Formula  Symmetry  Case  Theory  N(E) within ~0.2 eV of EF [states/eV per atom]
TiRu6Al5  Cmmm  (010) surface, 12.7 Å film  optPBE-vdW  0.871
La2YNi2B2N3  I4/mmm  -  HSE06 hybrid DFT  0.364
Ag₅Al  P3̄m1, #164  (101̄0)-oriented surface, 10.0 Å film  rev-vdW-DF2  0.285
Au₂Zn₂Al  Cmc2₁, #36  (010)-oriented surface, 13.7 Å film  DFT (PBEsol)  0.367